Calculated properties

compound; system; functional; remark; result
gas-phase dissociation tBuSH⁻ (in loosely held pieces) → StBu + H⁻; parent molecule: tert-butanethiol; ωB97M-V//ωB97X-D3(BJ); "not checked against measurements; the ion is at best metastable"; dissociation energy at 0 K 2.46 eV
Si(100)-(2×1) with the dangling bond of every dimer atom saturated by one Cl; "F atom (bonded to Hf; F-Hf 1.88 Å; one of 3 alike) of intact adsorbed HfF4, coverage 0.85 per nm²"; r2SCAN ΔSCF on r2SCAN+rVV10 geometries; "not checked against measurements; at best metastable, as a reacted form is lower"; "core-level F 1s binding-energy shift (relative to F bonded to Hf in gaseous HfF4) -2.15 eV; initial-state part of the F 1s shift (relative to F bonded to Hf in gaseous HfF4) -0.61 eV; final-state (screening) part of the F 1s shift (relative to F bonded to Hf in gaseous HfF4) -1.54 eV"
bare Ru(0001); "reaction [C4H9S]* + Ru(EtCp)2 → EtCp* + [C4H9S]Ru(EtCp) (Ru(EtCp)2 = bis(ethylcyclopentadienyl)ruthenium) at a full inhibitor layer of butanethiol (bound by BuSH → C4H9S* + ½ H2; 5.7 per nm²), less one molecule per cell,, 1.57 nm² cell"; rev-vdW-DF2//r2SCAN+rVV10; "not checked against measurements; an inhibitor lifts off the surface, over an unknown barrier; includes a rearrangement of the surface; its electronic state is in doubt; the top may be a constrained point on the way into the layer"; transition-state energy (relative to the separated reactants) 2.62 eV
amorphous hydrogenated silicon carbide (a-SiC:H) containing 42 at.% hydrogen (Si40C44H60 model); reaction Si-H + HF → Si-F + H2 of one molecule with one Si-H bond, mean over 3 typical bonds; rev-vdW-DF2 on r2SCAN+rVV10 geometries; "barely checked against measurements; the glass is a bond-switching model; probably about 0.2 eV too low, to judge by coupled cluster on molecules"; "transition-state energy (relative to the free gas and the empty glass) 1.31 eV; activation barrier (from the molecule's lowest state beside the bond) 1.62 eV"